* NaScTi$_{2}$O$_{6}$ in P4/mmm, tetragonal: HSE06 computed direct gap E$_{g}$,dir 3.422 eV
* ferrous chromate (FeCrO$_{4}$), two-dimensional (2D) nanosheet: PBEsol heat of formation -1.47 eV per atom